r2SCAN on r2SCAN+rVV10 geometries gives the reaction Si-O + HF → Si-F + H-O of one molecule with one Si-O bond in amorphous Y2Si2O7 (at one 1.64 Å bond picked as typical, with the attacked Si bonded to 4 O, and the leaving O to 2 Si at an angle of 134° to the bond) (remark: barely checked against measurements; a learned potential made the glass; other bonds change too; probably about 0.2 eV too low, to judge by coupled cluster on molecules; the search is unsure in glasses with a metal; includes the molecule's move from another atom, where it may react more easily; leaves out any barrier to the bond's final parting) an activation energy relative to the molecule's lowest-energy state next to the bond of 0.16 eV.
RPBE//r2SCAN+rVV10 predicts that the etch step (*Ge)(*Si)(*SiH)GeF + HF(g) → (*Ge)(*SiH)GeF2 + *SiH (HF breaking the Ge-Si back bond) on Si0.5Ge0.5(100)-(2×1), with one H on each dimer atom (at the Ge that starts bonded to F at 1.77, Si at 2.40, Si at 2.46 and Ge at 2.44 Å, whose 2.40 Å bond breaks, 1.22 nm² cell) (remark: r2SCAN+rVV10 missed its lab check on barriers; one random arrangement of the alloy) has an activation energy from the adsorbed state of 1.79 eV, an energy of the transition state with respect to the infinitely separated reactants of 1.61 eV and a reverse activation energy of 1.34 eV.
ωB97M-V//r2SCAN+rVV10 predicts that the reaction O-H* + Sn(NMe2)4 → O-Sn(NMe2)3* + HNMe2 (first ligand exchange) on monoclinic ZrO2(-111), hydroxylated with 2.3 nm⁻² terminal OH, 2.3 nm⁻² bridging OH and 2.3 nm⁻² H2O (1.33 nm² supercell) (remark: r2SCAN+rVV10 missed its lab check on barriers; a barrierless path may exist; a lower path may exist) has an activation energy from the adsorbed state of 0.15 eV, an ETS − E(separated reactants) of -1.08 eV and a reverse barrier height with respect to the products in their adsorbed state of 0.19 eV.
r2SCAN+rVV10 predicts that the reaction CBr4(g) → CBr3* + Br* (dissociative adsorption; CBr3 goes to the As atom and Br to the Ga atom) at two top atoms that face each other across a trough (bare Ga and bare As) on adsorbate-free GaAs(110) (1.35 nm² supercell) (remark: this method missed its lab check on barriers; a spin crossing wasn't calculated) has an activation energy from the adsorbed state of 0.31 eV, an ETS − E(separated reactants) of -0.33 eV, a reverse activation energy of 1.42 eV and an energetic span δE, max(Ej − Ei) with state j after state i of 0.31 eV.
HSE06-D3(BJ)//r2SCAN+rVV10 with a ωB97M-V cluster correction gives the reaction NH3(g) → NH2* + H* (dissociative adsorption; NH2 goes to the Ge atom and H to the Sn atom) at the two atoms of one dimer (bare Ge and bare Sn) on otherwise H-covered Ge(001)-2×1 (2.56 nm² cell) (remark: r2SCAN+rVV10 missed its lab check on barriers) an activation energy from the adsorbed state of 1.81 eV, an ETS − E(separated reactants) of 0.63 eV and a reverse activation energy of 1.47 eV.
ωB97M-V//r2SCAN+rVV10 gives the etch step (*N)2SiF2 + HF(g) + HF(g) → (*N)SiF3 + *NH + HF(g) (HF breaking the Si-N back bond, with a second HF as the proton's relay; once the site has reacted with 1 HF; the site also has a dative bond to *NH2) on (0001) surface of β-Si3N4 with 6.0 NH2 nm⁻² and 6.0 NH nm⁻² (1.50 nm² supercell) (remark: r2SCAN+rVV10 missed its lab check on barriers; a barrierless path may exist; a higher saddle may lie on the way; a lower path may exist; the saddle covers only a later part of the step) an activation energy from the adsorbed state of 1.08 eV and an ETS − E_separated reactants of -0.37 eV.
ωB97M-V//r2SCAN+rVV10 predicts that the reaction O-H* + SiH(NMe2)3 → O-SiH(NMe2)2* + HNMe2 (first ligand exchange) on hydroxylated α-Al2O3(0001), with 5.1 terminal OH and 5.1 bridging OH per nm² (1.37 nm² cell) (remark: r2SCAN+rVV10 missed its lab check on barriers; a lower path may exist) has an activation energy from the adsorbed state of 1.09 eV, an ETS − E(separated reactants) of 0.02 eV, a reverse barrier height with respect to the products in their adsorbed state of 1.61 eV and an energetic span of the reaction path, desorption included (largest rise from any state to a later one) of 1.09 eV.
rev-vdW-DF2//r2SCAN+rVV10 predicts that the reaction Ga(C2H5)3(g) + H* → Ga(C2H5)2* + C2H6(g) (exchange with a surface group; the molecule's C atom bonds to the surface group's H atom, and the rest of the molecule stays on the surface) at a surface P atom on GaP(001)-(2×2), H-covered (one H per dimer, 1.18 nm² cell) (remark: not checked against measurements) has an activation energy from the adsorbed state of 0.79 eV, an ETS − E(separated reactants) of -0.28 eV and a reverse barrier height with respect to the products in their adsorbed state of 1.12 eV.